DFT results

Formula; Space group; System; Theory; Remark; Energy of formation [eV]
tetragonal La8Ge5Sn; I-4, No. 82; neutral V_La (3-fold site), 28-atom supercell, referenced to the pure elements; DFT (r2SCAN); -; 3.71
hexagonal TaIrAl; P-62m, No. 189; neutral Al_Ta, 27-atom supercell, referenced to the pure elements; LAK; doubtful: it includes the strain energy of another functional's geometry; -0.16
tetragonal Sc2S; P4/nmm, No. 129; neutral O_i, 24-atom supercell, S-rich conditions; DFT (LDA); doubtful: it includes the strain energy of another functional's geometry; -6.25
orthorhombic CdHgZnS3; Pmm2, No. 25; neutral H_i, 24-atom supercell, referenced to the pure elements; r2SCAN+D4; doubtful: it includes the strain energy of another functional's geometry; 1.57
orthorhombic Hf2AlSi2; Immm, No. 71; neutral V_Al, 30-atom supercell, referenced to the pure elements; DFT (r2SCAN); -; 0.52
rhombohedral Ba4N2HBr; R-3m, No. 166; neutral V_H, 32-atom supercell, referenced to the pure elements; PET-OMat-S (machine-learned potential); -; 0.85
trigonal Mg3Cd3STe5; P3m1, No. 156; neutral Cd_i, 48-atom supercell, referenced to the pure elements; r2SCAN+D4; -; 1.65
orthorhombic Na3Ca2TaO6; Fddd, No. 70; neutral Cu_i, 24-atom supercell, referenced to the pure elements; SevenNet-0 (machine-learned potential); -; 3.67
cubic Ta7Nb9; Pm-3m, No. 221; neutral V_Ta (site 3 of 3), 32-atom supercell, Nb-rich conditions; DFT (PBEsol); -; 2.53
hexagonal CaVB4; P6/mmm, No. 191; neutral v_B, 24-atom supercell, referenced to the pure elements; hybrid DFT (HSE06); doubtful: it includes the strain energy of another functional's geometry; 2.86
trigonal Hf5Si4; P-31m, No. 162; neutral V_Si (8-fold site), 54-atom supercell, Si-rich conditions; DFT (PBEsol); -; 1.01
cubic TiCo4Cu; F-43m, No. 216; neutral Ti_Cu, 24-atom supercell, referenced to the pure elements; DFT (LDA); doubtful: it includes the strain energy of another functional's geometry; -1.87